Task: estimate the DFT-r2SCAN result for Nb2RuAu in P4/mmm.
Answer: imaginary part of the interband dielectric function at 3 eV 21 and imaginary part of the interband dielectric function at 5 eV 11

Task: estimate the DFT-r2SCAN result for Pd2Pt2Rh in C2/m, No. 12.
Answer: C11 325 GPa, C12 188 GPa, C13 146 GPa, C22 282 GPa, C23 194 GPa and C33 327 GPa

Task: estimate the r2SCAN+rVV10 result for AsCaSbSrZn in Cmc21, No. 36.
Answer: C11 96.5 GPa, C12 29.6 GPa, C13 32.8 GPa, C22 72.0 GPa, C23 25.6 GPa and C33 76.0 GPa

Task: estimate the DFT-HSE06 result for NaLiPr2Te4 in P2/m (remark: 4f levels left out).
Answer: calculated minimum direct band gap 1.53 eV, calculated energy gap including spin-orbit interaction 1.27 eV and calculated smallest same-k valence-to-conduction gap with SOC 1.27 eV